First-principles data

- wurtzite AlN, Mg–Ti complex (Mg_Al–Ti_Al), charge -1, spin 1/2, about Cs symmetry, nucleus: Al with 4 N at 1.85 to 1.89 Å, 3.03 Å from the atom with the most spin, mean of 2 alike: r2SCAN on HSE06 geometries aluminum-27 nuclear quadrupole coupling eQV_zz/h -3.39 MHz, net spin within the atom's Voronoi cell 0.005 electrons
- alpha-Al2O3, Ru incorporated on the Al sublattice (Ru_Al), charge +2, spin 3/2, about C3 symmetry, nucleus: Al with 6 O at 1.80 to 2.06 Å, 2.88 Å from the atom with the most spin, mean of 3 alike: DFT-HSE06 aluminum-27 nuclear quadrupole coupling eQV_zz/h -3.51 MHz, EFG asymmetry parameter η 0.12, net spin within the atom's Voronoi cell 0.003 electrons, local s-channel spin population (PAW-sphere projection) 0.001 electrons, N_p↑ − N_p↓ in the atom's PAW sphere 0.001 electrons
- alpha-quartz GeO2, Al–F complex (Al_Ge–F_O), charge +1, spin 1/2, about C1 symmetry, nucleus: Al with 3 O at 1.68 to 1.82 Å and 1 F at 1.77 Å, part of the defect, 1.82 Å from the atom with the most spin: PBEsol on HSE06 geometries (remark: HSE06, which gave the structure, may spread the hole too far) aluminum-27 nuclear quadrupole coupling eQV_zz/h -16.5 MHz, net spin within the atom's Voronoi cell -0.010 electrons